InTe2 (space group P-3m1) by r2SCAN+SOC → DOS within ~0.2 eV of EF 0.545 states/eV per atom, mean Fermi speed 6.960 10⁵ m/s
Hf2CrMn (space group Fm-3m), -1% uniaxial strain along [111] by r2SCAN+SOC → DOS within ~0.2 eV of EF 0.650 states/eV per atom, maximum local spin moment 2.685 μB, largest single-atom μ_orb (magnitude) 0.091 μB
Fe5Pb (space group P-3m1) by r2SCAN → DOS within ~0.2 eV of EF 0.513 states/eV per atom, spin polarization near the Fermi level -33.84 %, maximum local spin moment 2.896 μB
In2B3As3Sb2 (space group Imm2) by SG4 → DOS within ~0.2 eV of EF 0.421 states/eV per atom
Pt7Cu (space group Fm-3m), -1% uniaxial strain along [111] by HSE06 → DOS within ~0.2 eV of EF 0.688 states/eV per atom
titanium vanadium nitride Ti3VN4 (space group Cmmm), (001) biaxial strain, ε = -0.75% by LDA → DOS within ~0.2 eV of EF 0.481 states/eV per atom
Fe-Ni-Ga compound Fe4NiGa2 (space group R-3m), (0001) biaxial strain, ε = +1.5% by r2SCAN → DOS within ~0.2 eV of EF 0.500 states/eV per atom, spin polarization near the Fermi level -27.25 %, maximum local spin moment 2.657 μB, strain energy Es 5.733 meV atom⁻¹, direction-averaged in-plane stress σip (positive for tension) 5.021 GPa
Ag8Ni (space group I4/mmm), -1.5% biaxial strain in the (001) plane by MVS → DOS within ~0.2 eV of EF 0.320 states/eV per atom
yttrium silver silicide Y2Ag5Si2 (space group P4/mmm), lattice parameters set to Y2Pd5Si2 values by r2SCAN → DOS within ~0.2 eV of EF 0.470 states/eV per atom
Ba3BiO (space group Pm-3m), +2% biaxial strain in the (111) plane by WC → DOS within ~0.2 eV of EF 0.492 states/eV per atom, strain energy Es 6.034 meV atom⁻¹, direction-averaged in-plane stress σip (positive for tension) 1.474 GPa
La-Ga compound LaGa2 (space group P6/mmm) by GW (G0W0 from PBEsol) → DOS within ~0.2 eV of EF 0.417 states/eV per atom, mean Fermi speed 6.215 10⁵ m/s
YPdGeSi (space group Cmcm), (010) biaxial strain, ε = +0.5% by MS0 → DOS within ~0.2 eV of EF 0.287 states/eV per atom
BaCu2As2 (space group P4/nmm), on the lattice of BaCu2Sb2 by r2SCAN (remark: doubtful) → DOS within ~0.2 eV of EF 0.414 states/eV per atom
La-Cu compound LaCu5 (space group F-43m) by OFR2 → DOS within ~0.2 eV of EF 0.495 states/eV per atom
V2CSb (space group P63/mmc), +4.5% biaxial strain in the (0001) plane, other dimensions held by PBEsol → DOS within ~0.2 eV of EF 1.006 states/eV per atom, strain energy Es 60.33 meV atom⁻¹, direction-averaged in-plane stress σip (positive for tension) 15.17 GPa
Mg-Y-Ag compound Mg3Y4Ag (space group P4/mmm), lattice parameters set to Mg3La4Ag values by v2-sregTM → DOS within ~0.2 eV of EF 1.127 states/eV per atom
Ag-Ru compound Ag3Ru4 (space group R-3m) by PBEsol → DOS within ~0.2 eV of EF 0.983 states/eV per atom
Ru-Ag-Sn compound Ru2AgSn4 (space group R-3m) by AM05 → DOS within ~0.2 eV of EF 0.593 states/eV per atom
Fe-Ir-Al compound FeIr4Al3 (space group P4/mmm) by LDA → DOS within ~0.2 eV of EF 0.639 states/eV per atom, spin polarization near the Fermi level -72.97 %, maximum local spin moment 2.943 μB
Fe-Ni compound Fe3Ni (space group Cmmm) by LDA → DOS within ~0.2 eV of EF 1.127 states/eV per atom, mean Fermi speed 2.811 10⁵ m/s, spin polarization near the Fermi level -4.54 %, maximum local spin moment 2.348 μB
scandium bismuth selenide Sc4BiSe3 (space group Pmmm), uniaxial [010] strain of +2.4% by HLE17 → DOS within ~0.2 eV of EF 0.735 states/eV per atom
Au-Ag-Pd-In compound AuAgPd2In2 (space group P3m1), (0001) biaxial strain, ε = +3% by TM → DOS within ~0.2 eV of EF 0.379 states/eV per atom
lanthanum palladium gallium silicide LaPdGa2Si (space group I4mm) by SCAN → DOS within ~0.2 eV of EF 0.300 states/eV per atom
La4AsP2Se (space group P2/m) by r2SCAN → DOS within ~0.2 eV of EF 0.273 states/eV per atom